Simulation summary

a free-standing (101) film of 8 cation layers cut from polar orthorhombic (Pca21) Hf0.5Zr0.5O2, polar axis c, Hf and Zr in alternate planes, with 1 HF taken up on each face per 37 Å² cell
functional: r²SCAN+rVV10
remark: not checked against measurements; it may have no barrier to the lower form; sensitive to the arrangement of H; only metastable; the k-mesh can miss a band edge
electron affinity (from the bulk band edge, polarization's positive face): 2.19 eV
electron affinity (from the bulk band edge, polarization's negative face): 4.40 eV

Pbcn ZrO2 (010) slab in vacuum (8 cation layers), indexed on a 5.0 × 5.6 × 5.2 Å cell, bare
functional: r²SCAN+rVV10
remark: not checked against measurements; the Pbcn crystal isn't quite a minimum; it may have no barrier to the lower form; only metastable; the k-mesh can miss a band edge
electron affinity (from the bulk band edge, mean of both faces): 0.08 eV

free-standing (101) slab of polar orthorhombic (Pca21) HfO2 with 8 cation layers, polar axis c, with 4 H2O taken up on each face per 36 Å² cell
functional: one-shot HSE06 on r²SCAN+rVV10 orbitals and geometries
remark: not checked against measurements; it may have no barrier to the lower form; some molecules are loosely bound and turn easily; sensitive to the arrangement of H; only metastable; the k-mesh can miss a band edge
electron affinity (from the bulk band edge, polarization's negative face): 1.44 eV